Computed values

[RPBE] N_i at the fcc Cu asymmetric Σ75 (3 -4 0)/(2 -11 10) GB (52.2° misorientation), site 1 of 90, sorted from most to least stable with an ML potential, 1.04 solute atoms nm⁻² (remark: not checked against measurements): segregation energy E_seg, referenced to the lowest-energy site in bulk Cu (negative means segregation is favorable) = -0.58 eV